DFT results

With HSE06 on r²SCAN geometries, we obtain for a Zn atom (bonded to 3 O; to 4 O without the defect; 1.87 Å from the defect) at an O vacancy holding one H (charge -1; as H on metal; the missing O was bonded to 1 In and 3 Zn; nearest metals Zn at 1.6 Å, Zn at 1.9 Å, In at 2.1 Å, Zn at 2.5 Å and Zn at 3.1 Å) in non-crystalline In-Zn oxide of metal composition In:Zn = 1:5 (remark: such values missed their lab check; a learned potential made the glass; it may ionize in a larger cell; metals trap two of the electrons, and in HSE06 such forms are almost never as stable as charge +1; the sign means little, as η is near 1) a QCC C_Q for Zn-67 of -26.0 MHz. With HSE06 on r²SCAN geometries, we obtain for a Zn atom (bonded to 3 O; to 4 O without the defect; 2.04 Å from the defect) at an O vacancy (charge 0; the missing O was bonded to 5 Zn; nearest metals Zn at 1.7 Å, Zn at 1.8 Å, Zn at 2.0 Å, Zn at 2.1 Å and Zn at 2.5 Å) in amorphous In-Zn oxide (In:Zn = 1:2) (remark: such values missed their lab check; a learned potential made the glass; it may ionize in a larger cell) a QCC C_Q for Zn-67 of 27.8 MHz. With HSE06 on r²SCAN geometries, we obtain for a Zn atom (bonded to 4 O; 3.68 Å from the defect) at an O vacancy (charge +2; the missing O was bonded to 2 Ga and 2 Zn; nearest metals Ga at 2.1 Å, Zn at 2.2 Å, Zn at 2.4 Å, Ga at 2.4 Å and Zn at 3.2 Å) in amorphous In-Ga-Zn-O (In:Ga:Zn = 2:1:3) (remark: such values missed their lab check; a learned potential made the glass) a QCC C_Q for Zn-67 of 16.7 MHz. Calculations on a Zn atom (bonded to 5 O at 1.91 to 2.29 Å) in amorphous In-Ga-Zn-O (In:Ga:Zn = 1:4:1) (non-defective cell, melt-quench realization 3) with r2SCAN (remark: such values missed their lab check; a learned potential made the glass) yield a QCC C_Q for Zn-67 of 16.7 MHz and an electric field gradient asymmetry parameter of 0.37. Calculations on a Zn atom (bonded to 4 O; 3.72 Å from the defect) at an O vacancy holding two H (charge 0; as two H on metals; the missing O was bonded to 4 Zn; nearest metals Zn at 1.6 Å, Zn at 2.1 Å, Zn at 2.1 Å, Zn at 2.7 Å and Zn at 3.5 Å) in amorphous Ga-Zn oxide (Ga:Zn = 1:5) with r2SCAN (remark: such values missed their lab check; a learned potential made the glass; includes a lasting rearrangement of the glass) yield a QCC C_Q for Zn-67 of 29.5 MHz and an electric field gradient asymmetry parameter of 0.50. Calculations on a Zn atom (bonded to 4 O at 1.90 to 2.06 Å) (the lower in coupling of 2 such) in non-crystalline Ga-Zn oxide of metal composition Ga:Zn = 1:1 (non-defective cell, melt-quench realization 3) with HSE06 on r²SCAN geometries (remark: such values missed their lab check; a learned potential made the glass) yield a QCC C_Q for Zn-67 of -27.1 MHz. Calculations on a Zn atom (bonded to 4 O at 1.94 to 2.19 Å) in non-crystalline In-Zn oxide of metal composition In:Zn = 1:3 (non-defective cell, melt-quench realization 5) with HSE06 on r²SCAN geometries (remark: such values missed their lab check; a learned potential made the glass) yield a QCC C_Q for Zn-67 of 36.7 MHz. With r2SCAN, we obtain for a Zn atom (bonded to 4 O; 3.87 Å from the defect) at an O vacancy (charge 0; the missing O was bonded to 2 Ga and 1 Zn; nearest metals Ga at 1.2 Å, Ga at 1.5 Å, Zn at 2.7 Å, Ga at 3.5 Å and Zn at 3.6 Å) in non-crystalline Ga-Zn oxide of metal composition Ga:Zn = 2:1 (remark: such values missed their lab check; a learned potential made the glass; includes a lasting rearrangement of the glass) a QCC C_Q for Zn-67 of 27.5 MHz and an electric field gradient asymmetry parameter of 0.57. With HSE06 on r²SCAN geometries, we obtain for a Zn atom (bonded to 4 O; 4.00 Å from the defect) at an O vacancy holding two H (charge 0; as two H on metals; the missing O was bonded to 2 Ga and 1 Zn; nearest metals Zn at 1.7 Å, Ga at 2.3 Å, Ga at 2.3 Å, Zn at 3.4 Å and Ga at 3.4 Å) in non-crystalline Ga-Zn oxide of metal composition Ga:Zn = 1:2 (remark: such values missed their lab check; a learned potential made the glass) a QCC C_Q for Zn-67 of 31.6 MHz. Calculations on a Zn atom (bonded to 4 O at 1.90 to 2.28 Å) in amorphous In-Ga-Zn-O (In:Ga:Zn = 1:1:2) (non-defective cell, melt-quench realization 8) with HSE06 on r²SCAN geometries (remark: such values missed their lab check; a learned potential made the glass) yield a QCC C_Q for Zn-67 of 36.2 MHz. Calculations on a Zn atom (bonded to 5 O; 3.57 Å from the defect) at an O vacancy holding one H (charge +1; as H on metal; the missing O was bonded to 3 In and 1 Zn; nearest metals Zn at 2.0 Å, In at 2.3 Å, In at 2.4 Å, In at 2.8 Å and In at 2.8 Å) in amorphous In-Ga-Zn-O (In:Ga:Zn = 5:1:6) with HSE06 on r²SCAN geometries (remark: such values missed their lab check; a learned potential made the glass; the sign means little, as η is near 1) yield a QCC C_Q for Zn-67 of -18.5 MHz. With LAK on r²SCAN geometries, we obtain for a Zn atom (bonded to 4 O; 3.49 Å from the defect) at interstitial H (charge +1; as a hydroxyl; nearest metals Ga at 2.4 Å, Zn at 2.5 Å, Ga at 2.8 Å, Zn at 2.9 Å and Ga at 3.1 Å) in amorphous In-Ga-Zn-O (In:Ga:Zn = 3:2:1) (remark: such values missed their lab check; a learned potential made the glass) a QCC C_Q for Zn-67 of -19.5 MHz.